Simulation summary

HSE06 predicts that an O vacancy occupied by a single H atom in amorphous In-Ga-Mg-O (In:Ga:Mg = 1:1:1) (remark: a learned potential made the glass; not checked against measurements; leaves out levels buried in the valence band; some of its traps are shallow in r2SCAN, and may ionise in a larger cell) has a standard deviation over sites of the filled Kohn-Sham defect level (charge -1) of 0.27 eV.
HSE06 (relaxed in HSE06) predicts that an O vacancy holding one H in amorphous Sn-Zn oxide (Sn:Zn = 1:1) (remark: a learned potential made the glass; not checked against measurements; leaves out levels buried in the valence band; some of its traps are shallow in r2SCAN, and may ionise in a larger cell) has a standard deviation over sites of the filled Kohn-Sham defect level (charge -1) of 0.42 eV.
HSE06 (relaxed in HSE06) predicts that interstitial H in amorphous In-Ge oxide (In:Ge = 5:1) (remark: a learned potential made the glass; not checked against measurements; leaves out levels buried in the valence band; some of its traps are shallow in r2SCAN, and may ionise in a larger cell) has a standard deviation over sites of the filled Kohn-Sham defect level (charge -1, as a hydroxyl beside two trapped electrons) of 0.25 eV.
HSE06 (relaxed in HSE06) predicts that interstitial H in amorphous In-Sn-Zn oxide (In:Sn:Zn = 4:1:1) (remark: a learned potential made the glass; not checked against measurements; leaves out levels buried in the valence band; some of its traps are shallow in r2SCAN, and may ionise in a larger cell) has a standard deviation over sites of the filled Kohn-Sham defect level (charge -1, as a hydroxyl beside two trapped electrons) of 0.37 eV.